Formula	System	Functional	Remark	Result
hydroxyl-covered β-Ga2O3(010) slab with 5.8 terminal and 5.8 bridging OH per nm² of surface	O atom (in C4H13N2OSn; bonded to H and Sn, and to Ga of the surface) of the adsorbed product of the step O-Sn(NMe2)3* + H2O → O-Sn(NMe2)2(OH)* + HNMe2 (earlier: Sn(NMe2)4 binds at O-H and loses NMe2 as HNMe2), coverage 0.73 × 10¹⁴ cm⁻²	r2SCAN ΔSCF on r2SCAN+rVV10 geometries	not checked against measurements; the product may have lower forms	O 1s core-level shift with respect to O bound to 2 H atoms in gaseous H2O -3.16 eV; O 1s XPS shift due to initial-state effects, relative to O with 2 bonded H neighbors in H2O vapor 0.17 eV; final-state effect on the O 1s core-electron binding energy shift from O bonded to 2 H in gaseous H2O -3.33 eV
amorphous Al2O3 on an amorphous SiO2 substrate	O atom (bonded to 1 H at 0.99 Å and 2 Al at 1.82 to 1.83 Å; bonded to the added H; 4.6 Å into the amorphous Al2O3 from the interface) at an O vacancy with added 2 H (charge +2; 3.0 Å into the amorphous Al2O3 from the interface) in a stack	r2SCAN ΔSCF on HSE06 geometries	atoms' shifts narrowly missed their lab check; one small model of the interface	O 1s binding energy shift with respect to the same atom without the defect 4.55 eV
amorphous oxide with a metal composition of In:Ga:Zn = 2:1:1	O atom (neighbours Ga at 1.88 Å (which has 4 O), Ga at 2.01 Å (4 O), Zn at 2.07 Å (4 O), In at 2.24 Å (5 O); 2.52 Å from the defect) at an O vacancy (charge +2; the missing O was bonded to 2 Ga and 1 Zn; nearest metals Ga at 1.8 Å, Zn at 1.9 Å, Ga at 2.7 Å, Ga at 2.7 Å and Ga at 3.4 Å)	r2SCAN ΔSCF	not checked against measurements; a learned potential made the glass; without the cell's charged background, about 0.2 eV higher per unit of positive charge	O 1s core-level shift (CLS) from the mean O binding energy in the pristine film 1.08 eV
amorphous oxide with a metal composition of In:Ga:Zn = 5:1:3	O atom (neighbours In at 2.08 Å (which has 5 O), In at 2.09 Å (5 O), Zn at 2.13 Å (3 O), In at 2.45 Å (6 O); 3.12 Å from the defect) at an O vacancy holding two H (charge 0; as two H on metals; the missing O was bonded to 2 In and 2 Zn; nearest metals In at 2.1 Å, Zn at 2.3 Å, In at 2.4 Å, Zn at 2.6 Å and Zn at 3.7 Å)	HSE06 ΔSCF on r2SCAN geometries	not checked against measurements; a learned potential made the glass	O 1s core-level shift (CLS) from the mean O binding energy in the pristine film 0.27 eV
bare Rh(111)	O atom (bonded to Mo) of intact adsorbed MoOCl4, coverage 1.01 per nm²	PBEsol ΔSCF on r2SCAN+rVV10 geometries	not checked against measurements; at best metastable, as a reacted form is lower; a charge-transfer final state, so the main line may lie higher	O 1s binding energy shift relative to O bonded to Mo in gas-phase MoOCl4 (work function of the adsorbate-free surface added) -3.62 eV
amorphous HfO2 with 6.7 F atoms/nm²	O atom (bonded to C, and to Hf of the surface) of intact adsorbed acetic acid, coverage 0.84 × 10¹⁴ cm⁻²	HSE06 ΔSCF on r2SCAN+rVV10 geometries	not checked against measurements; one small patch, and a learned potential made the glass; the surface is metastable, as it has a lower form; at best metastable, as a reacted form is lower; a bond of the surface opens	O 1s binding energy minus that of O bonded to C in gaseous AcOH 0.60 eV
amorphous HfO2 on an amorphous InGa3Zn2O8 substrate	O atom (bonded to 1 H at 0.96 Å and 2 Ga at 1.86 to 1.99 Å; bonded to the added H; 3.7 Å into the amorphous InGa3Zn2O8 from the interface) at an O vacancy with added H (charge +3; 4.2 Å into the amorphous InGa3Zn2O8 from the interface) in a stack	HSE06 ΔSCF	atoms' shifts narrowly missed their lab check; one small model of the interface; includes a wider rearrangement of the stack; atoms move off their sites; the passivant doesn't stay bonded at the defect	O 1s binding energy shift relative to the average inside the defect-free amorphous InGa3Zn2O8 2.08 eV
Al2O3 on (0001) 4H-SiC	O atom (bonded to 4 Al at 1.84 to 2.20 Å; 4.3 Å from the defect's centre; 3.1 Å into the amorphous Al2O3 from the interface at the Si face (0001) of 4H-SiC) at an O vacancy (charge +2; 5.3 Å into the amorphous Al2O3 from the interface at the C face (000-1) of 4H-SiC) in a stack	r2SCAN ΔSCF on HSE06 geometries	atoms' shifts narrowly missed their lab check; one small model of the interface; includes a wider rearrangement of the stack; not converged with the cell's size	O 1s binding energy shift relative to the average inside the defect-free amorphous Al2O3 0.28 eV
cubic In2O3	Hf incorporated on the In sublattice complexed with Zn incorporated on the In sublattice (HfIn–ZnIn), charge 0, on the In site with 6 O at 2.13 to 2.23 Å and the In site with 6 O at 2.18 Å, atom: O with 1 Hf at 2.12 Å, 2 In at 2.13 to 2.19 Å and 1 Zn at 2.24 Å, 2.1 Å from the defect	r2SCAN ΔSCF	such values missed their lab check	O 1s core-level shift (CLS) referenced to the ideal bulk crystal -0.10 eV; initial-state component of the oxygen 1s XPS chemical shift, referenced to the defect-free host -0.21 eV; final-state relaxation contribution to the O 1s BE shift from the perfect-lattice value 0.11 eV
amorphous In-Zn oxide (In:Zn = 1:1)	O atom (of a hydroxyl; neighbours In at 2.26 Å (which has 5 O), In at 2.27 Å (6 O), In at 2.37 Å (6 O); H at 0.978 Å; 0.98 Å from the defect) at interstitial H (charge +1; as a hydroxyl; nearest metals In at 2.6 Å, In at 2.7 Å, In at 2.7 Å, In at 2.8 Å and In at 2.9 Å)	LAK ΔSCF on r2SCAN geometries	a learned potential made the glass; without the cell's charged background, about 0.2 eV higher per unit of positive charge	O 1s core-level shift (CLS) from the mean O binding energy in the pristine film 2.19 eV
SiO2 on (11-20) 4H-SiC	O atom (bonded to 2 Si at 1.62 to 1.65 Å with an angle of 118°; 4.5 Å from the defect's centre; 0.5 Å into the amorphous SiO2 from the interface) at an O vacancy (charge 0; 1.7 Å into the amorphous SiO2 from the interface) in a stack	PBEsol ΔSCF on HSE06 geometries	atoms' shifts narrowly missed their lab check; one small model of the interface	O 1s binding energy shift with respect to the same atom without the defect 0.00 eV; O 1s binding-energy shift excluding final-state screening, vs. the same atom with no defect 0.00 eV; ΔEB^final(O 1s), screening term only, vs. the same atom without the defect 0.00 eV
In-Ga-O in the amorphous phase (In:Ga at. ratio 1:2)	O atom (of a hydroxyl; neighbours Ga at 1.94 Å (which has 4 O), In at 2.13 Å (6 O); H at 0.984 Å; 0.98 Å from the defect) at interstitial H (charge -1; as a hydroxyl; nearest metals Ga at 2.5 Å, In at 2.6 Å, Ga at 2.8 Å, In at 2.9 Å and Ga at 2.9 Å)	HSE06 ΔSCF on r2SCAN geometries	a learned potential made the glass; metals trap two of the electrons, and in HSE06 such forms are almost never as stable as charge +1; includes a lasting rearrangement of the glass; without the cell's charged background, about 0.2 eV higher per unit of positive charge	O 1s core-level shift (CLS) from the mean O binding energy in the pristine film 0.50 eV
amorphous HfO2 on amorphous InGaZn4O7	O atom (bonded to 1 Ga at 1.88 Å and 3 Zn at 2.02 to 2.17 Å; 5.0 Å from the defect's centre; 5.8 Å into the amorphous InGaZn4O7 from the other interface) at an O vacancy (charge 0; 5.5 Å into the amorphous InGaZn4O7 from the interface) in a stack	PBEsol ΔSCF on HSE06 geometries	atoms' shifts narrowly missed their lab check; one small model of the interface	O 1s binding energy shift relative to the average inside the defect-free amorphous InGaZn4O7 0.16 eV; initial-state contribution to the O 1s core-level shift relative to the mean line position inside defect-free amorphous InGaZn4O7 0.06 eV; final-state relaxation component of the oxygen 1s photoemission shift from the average line inside the amorphous InGaZn4O7 before the defect is introduced 0.10 eV
α-cristobalite SiO2(101) with 4.9 single silanols per nm²	O atom (in C4H13N2O3Si; bonded to O and Si) of the adsorbed product of the step O-SiH(NMe2)2* + O3 → O-Si(NMe2)2(OOOH)* (earlier: SiH(NMe2)3 binds at O-H and loses NMe2 as HNMe2), coverage 0.61 per nm²	r2SCAN ΔSCF on r2SCAN+rVV10 geometries	not checked against measurements; the product may have lower forms; less sure, as electrons probably drifted into a level that the hole pulls down	O 1s core-level shift with respect to O bound to another O in gaseous O3 -3.23 eV; screening contribution to the O 1s binding energy shift vs. O bonded to O in gaseous O3 -1.79 eV
amorphous oxide with a metal composition of In:Ga:Zn = 5:1:6	O atom (neighbours Zn at 1.90 Å (which has 4 O), Zn at 2.01 Å (5 O), In at 2.06 Å (5 O); 3.16 Å from the defect) at an O vacancy holding one H (charge -1; as H on metal; the missing O was bonded to 3 In and 1 Zn; nearest metals Zn at 1.7 Å, In at 1.9 Å, In at 2.7 Å, Zn at 3.1 Å and In at 3.2 Å)	HSE06 ΔSCF on r2SCAN geometries	not checked against measurements; a learned potential made the glass; metals trap two of the electrons, and in HSE06 such forms are almost never as stable as charge +1; without the cell's charged background, about 0.2 eV higher per unit of positive charge	O 1s core-level shift (CLS) from the mean O binding energy in the pristine film -1.02 eV
In-Ga-O in the amorphous phase (In:Ga at. ratio 2:1)	O atom (of a hydroxyl; neighbours In at 2.19 Å (which has 6 O), In at 2.34 Å (6 O), In at 2.49 Å (6 O); H at 0.979 Å; 0.98 Å from the defect) at interstitial H (charge +1; as a hydroxyl; nearest metals In at 2.5 Å, In at 2.7 Å, In at 2.7 Å, In at 2.8 Å and In at 2.9 Å)	r2SCAN ΔSCF	a learned potential made the glass; without the cell's charged background, about 0.2 eV higher per unit of positive charge	O 1s core-level shift (CLS) from the mean O binding energy in the pristine film 1.20 eV